compound & system & theory & remark & result \\
\hline
clean Ge(001)-(2×1) apart from the reaction site & reaction I* + H* → HI(g) (recombinative desorption) at the two atoms of one dimer (Ge-I and Sn-H), surface supercell of 2.56 nm² & RPBE//r²SCAN+rVV10 & not checked against measurements & reaction energy (to the separated products) 1.14 eV; reaction energy (to the adsorbed products, before desorption) 1.12 eV; desorption energy of the gaseous product 0.02 eV \\
lone Re ad-atom on Ir(111) & - & DFT (PBEsol) & the same calculation in r2SCAN+rVV10 missed its lab check on barriers & hopping diffusion barrier in the easiest direction 0.736 eV \\